Calculations on CrRh₂Sn (I4/mmm, no. 139) (ε_[110] = +1%, uniaxial) with rev-vdW-DF2+SOC yield a magnetic moment of 0.00 μ_B/atom. With BEEF-vdW, we obtain for Zr₃MnO (Pm3̄m, no. 221) a magnetic moment of 0.55 μ_B/atom. With r2SCAN+rVV10, we obtain for VPtTe4 (P-3m1) a magnetic moment of 0.29 μ_B/atom. Calculations on AlB2-type chromium diboride (+0.75% (112̄0) biaxial strain) with HSE yield a magnetic moment of 0.79 μ_B/atom. With r²SCAN, we obtain for CaMn₂As₂ (P3̄m1, no. 164) (+3% (0001) biaxial strain) (remark: not the ground state) a magnetic moment of 1.98 μ_B/atom. With HSE, we obtain for Na2MnSnBr6 (R3) a magnetic moment of 0.50 μ_B/atom. Calculations on L10 manganese aluminum (uniaxial ε_[100] = +1%, ε⊥ = 0) with HSE yield a magnetic moment of 1.84 μ_B/atom. Calculations on MnSnNi10 (C2/m) with LDA yield a magnetic moment of 0.57 μ_B/atom. With SCAN, we obtain for Mn₃Al₂Sn (P3̄m1, no. 164) a magnetic moment of 1.61 μ_B/atom. Calculations on Mn₂Hg₂STe₃ (R3m, no. 160) with GGA-PBEsol yield a magnetic moment of 1.23 μ_B/atom. Calculations on Mn2VO4 (C2/m) with PBEsol+U (remark: not the ground state) yield a magnetic moment of 1.57 μ_B/atom. Calculations on Mo₃Rh₂Co (P6̄m2, no. 187) with HSE (remark: doubtful: the run may have ended in a false, metastable or unconverged electronic or spin state) yield a magnetic moment of 0.43 μ_B/atom. Calculations on CsNdS₂ (P6₃/mmc, no. 194) (external pressure of 2 GPa) with PBEsol+SOC yield a magnetic moment of 0.74 μ_B/atom. With PBEsol+SOC, we obtain for WCrO₄ (Immm, no. 71) a magnetic moment of 0.00 μ_B/atom. With GGA-PBEsol, we obtain for VRuIrGa (F4̄3m, no. 216) (external pressure of 1.5 GPa) a magnetic moment of 0.24 μ_B/atom. With B3LYP, we obtain for NiCN2 (P-6m2) (at 8 GPa) a magnetic moment of 0.00 μ_B/atom.